Computed values

an unsupported (001) nanosheet comprising 6 cationic layers of orthorhombic Pca21-HfO2 (polar axis c, 1×2 cell, with 2 × (OH⁻ added on the positive face and H⁺ added on the negative face), doped with 1 La for Hf and 1 interstitial H per 52 Å² cell, dopants in the outermost cation layer at the polarization's negative face) was studied in r2SCAN on r2SCAN+rVV10 geometries (remark: the same calculation in r2SCAN+rVV10 missed its lab check), where its segregation energy from the film's middle (negative if favorable) equals -2.296 eV per La.